{"compound": "monoclinic HfO2", "system": "Cu_{i}–La_{Hf}, most stable configuration of each charge state", "method": "r²SCAN", "remark": "not checked against measurements", "relaxation volume of the defect with charge +1, electron chemical potential at the VBM [Å3]": 21.0, "Ω_rel for q = +1 with E_F at the conduction-band minimum [Å3]": 21.9}